{"compound": "SbAsP6", "space_group": "Pm", "method": "rev-vdW-DF2", "ρ_calc [g/cm3]": 3.787, "mean nearest-neighbor separation [Å]": 2.380, "mean nearest-neighbour (NN) distance of arsenic for a coordination number of 3 [Å]": 2.389, "mean nearest-neighbour (NN) distance of antimony for a coordination number of 3 [Å]": 2.551}